Simulation summary

[DFT-PBEsol] tetragonal zirconium vanadium carbide (ZrVC2) (P4/mmm, tetragonal): density = 6.376 g/cm³, mean distance to the nearest neighbour = 2.188 Å, lattice constant a = 3.145 Å, lattice constant c = 4.377 Å, mean distance from the V site to its 6 nearest neighbours = 2.212 Å
[PBEsol on HSE06 bands + spin-orbit coupling] zincblende CdTe (F-43m, cubic), under biaxial strain of -0.5% in the (001) plane: electron mobility at 300 K (mean over directions) = 1303 cm²/(V s), electron mobility at 300 K (in the strained plane, on average) = 1303 cm²/(V s), electron mobility at 300 K (normal to the strained plane) = 1303 cm²/(V s), hole mobility at 300 K (mean over directions) = 104.5 cm²/(V s), hole mobility at 300 K (in the strained plane, on average) = 107.5 cm²/(V s), hole mobility at 300 K (normal to the strained plane) = 98.39 cm²/(V s); vs measured: unstrained CdTe (F-43m): electron mobility 1000 cm²/(V s) (298 K); unstrained CdTe (zinc blende, F-43m): hole mobility 100 cm²/(V s) (approximate)